{"compound": "the reaction N2H4* → 2 NH2* on Ru(0001) precovered with 1.9 (EtCp) per nm²", "system": "1.59 nm² cell", "method": "harmonic transition-state theory on optB88-vdW//rev-vdW-DF2", "remark": "the same calculation in rev-vdW-DF2 missed its lab check on clean surfaces' barriers", "log10 of the forward rate constant in s⁻¹ (200 °C)": 11.3, "log10 of the forward rate constant in s⁻¹ (300 °C)": 11.6, "log10 of the forward rate constant in s⁻¹ (400 °C)": 11.9, "log10 of the backward rate constant in s⁻¹ (300 °C, per site at unit coverages)": -5.5}